First-principles data

Compound & System & Theory & Remark & Core-level Ga 2p binding-energy shift (relative to its element's mean in the defect-free film) [eV] \\
\hline
underdense amorphous InGaZnO4 of density 5.24 g/cm³ & Ga atom (with a share of the trapped electrons; neighbours O at 1.87, 1.87 and 1.93 Å; nearest metal Zn at 2.32 Å; 3.42 Å from the defect) at an O vacancy holding one H (charge -1; as H on metal; the missing O was bonded to 1 In and 2 Zn; nearest metals Zn at 1.9 Å, In at 2.4 Å, Zn at 2.8 Å, Ga at 3.2 Å and Ga at 3.4 Å) & HSE06 ΔSCF on r2SCAN geometries & not checked against measurements; a learned potential made the glass; metals trap two of the electrons, and in HSE06 such forms are almost never as stable as charge +1; without the cell's charged background, about 0.2 eV higher per unit of positive charge & -0.85 \\